- Ba4P2S (space group I41/amd), neutral F interstitial, 28-atom cell: MVS (remark: doubtful: differences from other cells or methods may come from unequal k-meshes, smearings or other settings) maximum atom-resolved spin moment 0.079 Bohr magnetons
- Rb$_{2}$NiH$_{4}$(100) (space group I4/mmm), 8.8 Å film: GAM γ$_{surf}$ 0.2 J/m²
- pyrite-type SnN$_{2}$(001), 12.7 Å film: HSE06 ⟨d$_{NN}$⟩ 1.693 Å, z$_{max}$ − z$_{min}$ of the slab's atomic positions 11.05 Å, shortest interatomic distance d$_{min}$ 1.458 Å
- Ta2W3C5 (space group Amm2), neutral W vacancy (site 2 of 2), 30-atom cell, from the pure elements: r²SCAN defect formation energy 5.1 eV
- CrGaAl$_{2}$ (space group I4/mmm): PBEsol+DMFT max. long-lived d moment (PM state) 1.656 Bohr magnetons, largest instantaneous d-electron local moment 2.480 Bohr magnetons
- Mg$_{2}$Zn$_{3}$S$_{4}$Te(11-20) (space group R3m), 5.9 Å film: HSE06 electron affinity (EA) 3.0 eV
- LaY$_{5}$C$_{3}$Se$_{3}$ (space group Cm): r²SCAN bulk modulus 98 GPa
- Y$_{4}$Se$_{3}$O$_{2}$ (space group C2/m), selenium-site sulfur (6-fold site), 1 in 9: r2SCAN+rVV10+SOC near-Fermi-level density of states (DOS, window half-width ≈ 0.4 eV) 0.305 states/eV per atom
- LiLa$_{2}$FeO$_{6}$ (space group R-3), iron-site bismuth, 1 in 4: vdW-DF-C09 (remark: not the ground state; doubtful: it includes the strain energy of another functional's geometry) substitution energy 3.9 eV
- VCrFe (space group P4/nmm): TM near-Fermi-level density of states (DOS, window half-width ≈ 0.2 eV) 0.595 states/eV per atom, near-E$_{F}$ spin polarization -2.90 %, maximum atom-resolved spin moment 1.865 Bohr magnetons
- ZnY2GeN4 (space group Fmm2): PET-MAD-S 1.6 (machine-learned potential) atomic volume 15 Å³ per atom
- Hf2VAuC (space group P4/mmm), neutral V vacancy, 30-atom cell, from the pure elements: PBEsol defect formation energy 2.8 eV